The (010) surface of CoIn2 in Fddd (4.7 Å film) was studied in PET-OMat-S (machine-learned potential), where its surface energy γ equals 0.77 J/m2.
Sn3GaPt4Ca2 in P-4m2 was studied in r2SCAN, where its a-axis lattice constant equals 4.420 Å and its c lattice constant equals 10.96 Å.
Zn at the Ni position (site 7 of 7) in Ni7IrGeSi7 in Pm (site fraction 1/14) was studied in r2SCAN, where its a-axis lattice constant equals 5.181 Å, its b equals 3.419 Å, its c lattice constant equals 11.37 Å, its mean dopant–neighbour distance over the 10 closest atoms equals 2.595 Å and its ΔV_atom/V_atom equals 1.440 %.
Within r2SCAN, the neutral Au self-interstitial in InAu3Pd2 in Fddd (36 atoms/cell) is found to have a maximum host-atom displacement Δr_max of 1.982 Å.
Within HSE06, the (0 0 1) surface of In2Mg in C2/c (slab thickness = 6.9 Å) (remark: doubtful) is found to have a D(E) averaged from about 0.2 eV below to about 0.2 eV above E_F of 0.556 states/eV per atom.
As at the P position (site 4 of 7) in Al6BP7 in R3m (site fraction 1/21) was studied in BEEF-vdW (remark: doubtful: it includes the strain energy of another functional's geometry), where its substitution energy equals 0.50 eV.
Nb at the Zr position in SnZrSe4 in Pmn2_1 (site fraction 1/4) was studied in MACE-MPA-0 (machine-learned potential) (remark: doubtful: it includes the strain energy of another functional's geometry), where its substitution energy equals 1.48 eV.
Within r2SCAN+SOC, the (11-20) surface of ordered Hg0.4Zn0.6Se0.2Te0.8 in R3m (slab thickness = 8.7 Å) (remark: doubtful: it includes the strain energy of another functional's geometry) is found to have a surface energy γ of 0.23 J/m2.
Within r2SCAN+D3(BJ), ordered NbPtS2Te0.5Se1.5 in P1 is found to have an average bond length from Te to its 3 closest atoms of 2.763 Å.
A (111) thin film of ordered Mg2Si0.25Sn0.75 (thickness t ≈ 12 Å) was studied in HSE06, where its conduction band minimum below the vacuum level equals 2.85 eV.
Within PBEsol, Y2La2O in P4/mmm is found to have an a-axis lattice constant of 5.242 Å and a c lattice constant of 4.626 Å.
Ti substituting for Nb in LiSc2NbO6 in R3 (1 in 4) was studied in r2SCAN (remark: doubtful: differences from other cells or methods may come from unequal k-meshes, smearings or other settings), where its highest spin magnetic moment among all atomic sites equals 0.267 μ_B.
The (1 0 0) surface of B5As3Sb2 in C2 (slab thickness = 11.7 Å) was studied in LDA, where its theoretical direct gap E_g,dir equals 0.260 eV.
The (1 0 0) surface of SnAgYTe3 in P2_1/m (slab thickness = 8.5 Å) was studied in PBEsol, where its theoretical direct gap E_g,dir equals 0.432 eV.
Within PBEsol, the (1 0 0) surface of t-hafnium oxide (slab thickness = 7.1 Å) (remark: doubtful: the cells may differ in a second way, such as a distortion that only some of them made, so their differences needn't come from the stated change) is found to have an ionization potential of 5.79 eV.
Within rev-vdW-DF2, the (1 0 0) surface of Y4AsTe3 in I4/mmm (slab thickness = 9.0 Å) (remark: doubtful: it includes the strain energy of another functional's geometry) is found to have a surface energy γ of 0.60 J/m2.
The (1 1 0) surface of NiTa8 in I4/mmm (slab thickness = 13.5 Å) was studied in optPBE-vdW, where its WF equals 4.97 eV.
Within r2SCAN, Pd3B2 in R-3c is found to have a bulk modulus K of 192 GPa.
PdAg4Sn in C2/m was studied in HSE12s, where its theoretical band-gap energy equals 0.00 eV.
Within r2SCAN, Sb substituting for Mo in MoP2 in Cmc21 (1 in 12) is found to have a substitution energy of 5.26 eV.
The (0001) surface of Sc3Rh2 in P-3m1 (16.6 Å film) was studied in HSE06, where its D(E) averaged from about 0.2 eV below to about 0.2 eV above E_F equals 0.597 states/eV per atom.
Within PBEsol, the (11-20) surface of TaHf2VC4 in R-3m (slab thickness = 7.9 Å) is found to have a D(E) averaged from about 0.2 eV below to about 0.2 eV above E_F of 0.300 states/eV per atom.
Within PBEsol, Mo6V in R-3m is found to have a D(E) averaged from about 0.2 eV below to about 0.2 eV above E_F of 0.524 states/eV per atom.
Within optB88-vdW, Sr4Ir2CdIn3 in Cm (remark: doubtful: it includes the strain energy of another functional's geometry) is found to have a mixing enthalpy with respect to C2/m Sr2IrCd2 and C2/m Sr2IrIn2 of 10.35 meV per atom.